At the LDA+U level, FeOBr in P2/c shows a magnetic moment per atom of 0.0 μB/atom.